Computed values

With r2SCAN, we obtain for a magnesium atom occupying a titanium lattice site (site 1 of 2) in tetragonal Ti₃Sn in No. 139 (1 in 27) a lattice constant a of 4.055 Å, a lattice constant c of 8.763 Å, a mean distance from the doped site to its 12 nearest neighbours of 2.967 Å and a change in volume per atom of 0.362 %.